DFT results

ScInN2 (space group R-3m), (11-20) surface, 9.8 Å film by PBE (remark: doubtful: it includes the strain energy of another functional's geometry) → surface energy 2.0 J/m²
indium monotelluride (InTe) (space group I4/mcm, No. 140), (101) face, 10.8 Å thin film by PBEsol → surface energy 0.4 J/m²
bismuth arsenide (BiAs) (space group C2/m, No. 12), (100) face, 7.2 Å thin film by PBE (remark: doubtful: it includes the strain energy of another functional's geometry) → surface energy 0.1 J/m²
(10-10)-oriented Zr2CN surface (space group R-3m, No. 166), 5.6 Å thin film by PBE (remark: doubtful: it includes the strain energy of another functional's geometry) → surface energy 3.2 J/m²
(100)-oriented MgNi2P surface (space group Pnma, No. 62), 16.0 Å thin film by PBE (remark: doubtful: it includes the strain energy of another functional's geometry) → surface energy 1.3 J/m²
(0001)-oriented MoRu3 surface (space group P63/mmc, No. 194), 10.7 Å thin film by PBEsol (remark: doubtful: it includes the strain energy of another functional's geometry) → surface energy 2.8 J/m²
(110)-oriented chalcopyrite silver gallium sulfide surface (space group I-42d, No. 122), 6.0 Å thin film by PBE (remark: doubtful: it includes the strain energy of another functional's geometry) → surface energy 0.3 J/m²
(010)-oriented InAl3AsBi3 surface (space group Cm, No. 8), 6.6 Å thin film by PBEsol → surface energy 0.4 J/m²
Ca2PbO4 (space group Pbam), (010) surface, 4.9 Å film by MS2 (remark: doubtful: it includes the strain energy of another functional's geometry) → surface energy 1.2 J/m²
(110)-oriented IrCo2Ag surface (space group Pmmm, No. 47), 4.3 Å thin film by PBEsol → surface energy 1.9 J/m²
(100)-oriented In5N2P3 surface (space group Imm2, No. 44), 7.8 Å thin film by PBE (remark: doubtful: it includes the strain energy of another functional's geometry) → surface energy 0.6 J/m²
alpha-Ga2O3 (space group R-3c), (0001) surface, 4.5 Å film by rSCAN (remark: doubtful: it includes the strain energy of another functional's geometry) → surface energy 1.5 J/m²